With hybrid DFT (HSE06), we obtain for a pair made of a single vacancy and F at an interstitial site in diamond cubic Si (charge 0, spin 1/2, about Cs symmetry, nucleus: Si with 4 Si at 2.35 to 2.36 Å, 5.82 Å from the atom with the most spin) (remark: the isotropic part lacks core polarization) an eigenvalue of A(²⁹Si) closest to zero of -17.9 MHz, a ²⁹Si principal hyperfine coupling constant (intermediate in magnitude) of -18.4 MHz and a largest-magnitude principal value of the ²⁹Si hyperfine tensor of -24.5 MHz.
With LAK, we obtain for Li2Ca (Fd-3m) (r2SCAN structure) a resistivity–mean free path product, constant-λ approximation of 11.2 ×10⁻¹⁶ Ω m².